Ir2 Ni1 Si6 (I4/mmm), (100) facet, 5.9 Å film | vdW-DF-cx | density of states N(E) averaged over approximately EF ± 0.2 eV: 0.367 states/eV per atom
Li1 Na1 O6 Ta2 (R3) | MACE-MPA-0 (machine-learned potential) | K0: 71 GPa
Al5 Ga1 In2 N8 (P3m1), In_{Al}^0 (site 5 of 5), 48-atom cell, from the pure elements | MACE-MPA-0 (machine-learned potential) | E_f: 3.0 eV
S3 Se1 Sn2 (R-3m) | PET-MAD-S 1.6 (machine-learned potential) | K0: 45 GPa
Co1 Ge1 Ni1 Si1 (Pmc21), (010) facet, 11.6 Å film | PBEsol | average distance from each atom to its closest neighbor: 2.257 Å | film thickness measured between the outermost atomic centers: 10.38 Å | minimum nearest-neighbour distance: 2.191 Å
phenacite-type germanium(IV) nitride, (0001) facet, 7.8 Å film | PBEsol (remark: doubtful: it includes the strain energy of another functional's geometry) | surface energy γ: 2.2 J/m^2
iridium dioxide (IrO2) (P42/mnm), (110) facet, 9.5 Å film | r2SCAN+D3(BJ) | density of states N(E) averaged over approximately EF ± 0.2 eV: 0.591 states/eV per atom
Ba2 O1 S1 (R-3m) | PBE+D3(BJ) | theoretical Eg (direct): 2.208 eV
S1 Se1 Ti1 (P3m1) | LDA (VWN) | density of states N(E) averaged over approximately EF ± 0.4 eV: 0.306 states/eV per atom
Ag1 Na1 Sc2 Se2 Te2 (P4/mmm), Zn_{Ag}, 1 in 4 | PET-OMat-S (machine-learned potential) | ΔE_sub: -0.4 eV
In2 O6 Sc1 Y1 (R3) | PBE | theoretical E_gap: 2.6 eV
Mo1 Se1 Te3 W1 (C2/m), two-dimensional crystal, 2 layers | HSE06@PBE | EA: 3.3 eV
Ge1 Nb1 Si1 Ti1 (Cm), Ta_{Ti}, 1 in 8 | r2SCAN (remark: doubtful: it includes the strain energy of another functional's geometry) | ΔE_sub: 0.8 eV
Ge2 N8 Si3 Sn1 (Pm), Al_{Si} (site 2 of 3), 1 in 9 | r2SCAN | ΔE_sub: 0.7 eV
Hf1 S8 Sn2 Zr1 (Pm), two-dimensional crystal, 2 layers | rev-vdW-DF2 | theoretical Eg (direct): 1.492 eV
Al1 As1 In1 P1 (P3m1) | PET-OMat-S (machine-learned potential) | volume per atom: 25 Å3/atom